{"compound": "titanium monovacancy on the mixed silicon–titanium termination of FeB-type TiSi(001)", "system": "without reconstruction, thermodynamically most stable termination", "method": "RPBE", "remark": "not checked against measurements; uses lower magnetic states in which it wasn't relaxed; this ideal face wouldn't be stable in equilibrium", "effective formation energy with chemical potentials set by the stoichiometric bulk crystal at 300 °C [eV]": 0.78}
{"compound": "Al adatom on Al-terminated L12 Al3Zr(110)", "system": "without reconstruction, thermodynamically most stable termination", "method": "RPBE", "remark": "not checked against measurements", "effective formation energy with chemical potentials set by the stoichiometric bulk crystal at 300 °C [eV]": 0.42}
{"compound": "Si vacancy on Ni/Si-terminated fluorite NiSi2(331)", "system": "without reconstruction, thermodynamically most stable termination", "method": "DFT-PBEsol", "remark": "not checked against measurements; which defect holds an off-stoichiometry is unsure; this ideal face wouldn't be stable in equilibrium", "effective formation energy with chemical potentials set by the stoichiometric bulk crystal at 300 °C [eV]": 1.09}
{"compound": "AlNi", "space_group": "Pm-3m", "system": "interstitial aluminum", "method": "DFT-PBEsol", "remark": "not checked against measurements; its lowest form is Al on Ni's site plus Ni interstitial", "effective energy of formation of the defect at 300 °C, stoichiometric crystal [eV]": 5.41, "binding energy of the complex for Al on Ni's site and Ni interstitial (> 0 is attractive) [eV]": 0.59}
{"compound": "YSi", "space_group": "Cmcm", "system": "Y_Si-V_Si pair", "method": "RPBE", "remark": "the same calculation in r2SCAN missed its lab check on diffusion in compounds", "effective energy of formation of the defect at 300 °C, stoichiometric crystal [eV]": 4.91}
{"compound": "Al vacancy on the Al termination of P21/m-phase AuAl(001)", "system": "most stable ideal bulk termination, β = 92° cell setting", "method": "RPBE", "remark": "not checked against measurements; its lowest form is 2 × Al vacancy plus Al on Au's site plus Au on Al's site plus Al adatom; a lower form of the defect may exist; may depend on the cell's size; may not be converged with the cell's size; this ideal face wouldn't be stable in equilibrium", "effective formation energy with chemical potentials set by the stoichiometric bulk crystal at 300 °C [eV]": -0.43}
{"compound": "Ru vacancy on Os2Al3-structured Ru2Al3(101) with Al termination", "system": "without reconstruction, thermodynamically most stable termination", "method": "DFT-PBEsol", "remark": "not checked against measurements; its lowest form is Al vacancy plus Al on Ru's site; this ideal face wouldn't be stable in equilibrium; uses lower magnetic states in which it wasn't relaxed", "effective formation energy with chemical potentials set by the stoichiometric bulk crystal at 300 °C [eV]": 1.06}
{"compound": "V_Al on the Al-terminated D0_22 Al3Ta(101) surface", "system": "without reconstruction, thermodynamically most stable termination", "method": "RPBE", "remark": "not checked against measurements; this ideal face wouldn't be stable in equilibrium", "effective formation energy with chemical potentials set by the stoichiometric bulk crystal at 300 °C [eV]": 0.28}
{"compound": "the Ru vacancy on Al/Ru-terminated CsCl-type RuAl(110)", "system": "ideal cut", "method": "DFT-PBEsol", "remark": "not checked against measurements; uses lower magnetic states in which it wasn't relaxed", "effective formation energy with chemical potentials set by the stoichiometric bulk crystal at 300 °C [eV]": 0.41}
{"compound": "Si adatom on RuSi(110) (CsCl-type, Ru/Si-terminated)", "system": "ideal bulk termination", "method": "DFT-PBEsol", "remark": "not checked against measurements", "effective formation energy with chemical potentials set by the stoichiometric bulk crystal at 300 °C [eV]": 0.35}
{"compound": "Ni adatom on Al-terminated D513 Ni2Al3(10-10)", "system": "without reconstruction, thermodynamically most stable termination", "method": "DFT (r2SCAN)", "remark": "not checked against measurements; a lower form of the defect may exist; uses lower magnetic states in which it wasn't relaxed", "effective formation energy with chemical potentials set by the stoichiometric bulk crystal at 300 °C [eV]": 1.10}
{"compound": "Rh2Si", "space_group": "Pnma", "system": "vacant rhodium site", "method": "DFT-PBEsol", "remark": "the same calculation in r2SCAN missed its lab check on diffusion in compounds", "effective energy of formation of the defect at 300 °C, stoichiometric crystal [eV]": 1.53}
{"compound": "AlOs", "space_group": "Pm-3m", "system": "V_Os–V_Al complex", "method": "RPBE", "remark": "the same calculation in r2SCAN missed its lab check on diffusion in compounds; its lowest form is 2 × Os vacancy plus Os on Al's site; uses lower magnetic states in which it wasn't relaxed", "effective energy of formation of the defect at 300 °C, stoichiometric crystal [eV]": 2.90}
{"compound": "niobium adatom on the aluminum-terminated (110) face of D022-type Al3Nb", "system": "without reconstruction, thermodynamically most stable termination", "method": "DFT-PBEsol", "remark": "not checked against measurements; its lowest form is Nb on Al's site plus Al adatom", "effective formation energy with chemical potentials set by the stoichiometric bulk crystal at 300 °C [eV]": 2.09}
{"compound": "the Cu vacancy on Al/Cu-terminated D513 Cu2Al3(10-10)", "system": "ideal cut, lowest-energy termination", "method": "DFT (r2SCAN)", "remark": "not checked against measurements; its lowest form is Cu vacancy plus Al on Cu's site plus Cu on Al's site; this ideal face wouldn't be stable in equilibrium", "effective formation energy with chemical potentials set by the stoichiometric bulk crystal at 300 °C [eV]": -0.14}
{"compound": "the Al adatom on Al/Mo-terminated A15 Mo3Al(100)", "system": "ideal cut, lowest-energy termination", "method": "DFT (r2SCAN)", "remark": "not checked against measurements; may include the magnetism of the slab's underside; uses lower magnetic states in which it wasn't relaxed; this ideal face wouldn't be stable in equilibrium", "effective formation energy with chemical potentials set by the stoichiometric bulk crystal at 300 °C [eV]": -0.28}
{"compound": "surface vacancy V_Lu on L1_2-structured Al3Lu(111) with both Al and Lu in the top layer", "system": "ideal bulk termination", "method": "RPBE", "remark": "not checked against measurements; its lowest form is Al vacancy plus Al on Lu's site; this ideal face wouldn't be stable in equilibrium", "effective formation energy with chemical potentials set by the stoichiometric bulk crystal at 300 °C [eV]": 1.18}
{"compound": "HfSi", "space_group": "Pnma", "system": "Hf_Si-V_Si pair", "method": "DFT (r2SCAN)", "remark": "this method missed its lab check on diffusion in compounds; uses lower magnetic states in which it wasn't relaxed", "effective energy of formation of the defect at 300 °C, stoichiometric crystal [eV]": 6.10}
{"compound": "Al3Zr4", "space_group": "P6/mmm", "system": "V_Zr–V_Al complex", "method": "DFT (r2SCAN)", "remark": "this method missed its lab check on diffusion in compounds; uses lower magnetic states in which it wasn't relaxed", "effective energy of formation of the defect at 300 °C, stoichiometric crystal [eV]": 4.18}
{"compound": "Al atom adsorbed on Al–Sc-terminated L12-Al3Sc(211)", "system": "without reconstruction, thermodynamically most stable termination", "method": "DFT (r2SCAN)", "remark": "not checked against measurements; uses lower magnetic states in which it wasn't relaxed", "effective formation energy with chemical potentials set by the stoichiometric bulk crystal at 300 °C [eV]": 0.21}
{"compound": "Ru2Si", "space_group": "Pnma", "system": "interstitial Ru", "method": "DFT (r2SCAN)", "remark": "not checked against measurements; its lowest form is Ru on Si's site plus Si interstitial", "effective energy of formation of the defect at 300 °C, stoichiometric crystal [eV]": 3.54, "binding energy of the complex for Ru on Si's site and Si interstitial (> 0 is attractive) [eV]": 0.48}
{"compound": "Si vacancy on Ni-terminated δ-Ni2Si(100)", "system": "without reconstruction, thermodynamically most stable termination", "method": "DFT-PBEsol", "remark": "not checked against measurements; its lowest form is Ni vacancy plus Ni on Si's site", "effective formation energy with chemical potentials set by the stoichiometric bulk crystal at 300 °C [eV]": 1.52}
{"compound": "TiSi2", "space_group": "Cmcm", "system": "V_Ti–V_Si complex", "method": "DFT (r2SCAN)", "remark": "this method missed its lab check on diffusion in compounds", "effective energy of formation of the defect at 300 °C, stoichiometric crystal [eV]": 1.99}
{"compound": "Pd2Si", "space_group": "P-62m", "system": "Si vacancy", "method": "RPBE", "remark": "the same calculation in r2SCAN missed its lab check on diffusion in compounds; the crystal distorts easily, so it may depend on the cell", "effective energy of formation of the defect at 300 °C, stoichiometric crystal [eV]": 1.32}